[r2SCAN+rVV10] Ag(111) + 1.2 S/nm² (adsorbed on the bare surface), surface area of 0.86 nm² per cell: mean Bader charge before the modification (surface Ag bonded to 1 S of the added atoms) = -0.02 e, mean Bader charge after the modification (surface Ag bonded to 1 S of the added atoms) = 0.11 e, mean length of the intact back bonds to Ag before the modification (surface Ag bonded to 1 S of the added atoms) = 2.881 Å, mean length of the intact back bonds to Ag after the modification (surface Ag bonded to 1 S of the added atoms) = 2.919 Å
[r2SCAN+rVV10] 4H-SiC(000-1), with one H on each top C atom, after adsorbing 3.1 HCl per nm², 0.98 nm² cell (remark: a rebuilt layer, which a real surface needn't reach; on the hexagonally stacked one of this polytype's two terraces): mean Bader charge before the modification (lifted surface Si bonded to 3 Cl of the added atoms) = 2.91 e, mean Bader charge after the modification (lifted surface Si bonded to 3 Cl of the added atoms) = 2.95 e, mean length of the intact back bonds to C before the modification (lifted surface Si bonded to 3 Cl of the added atoms) = 1.873 Å, mean length of the intact back bonds to C after the modification (lifted surface Si bonded to 3 Cl of the added atoms) = 1.844 Å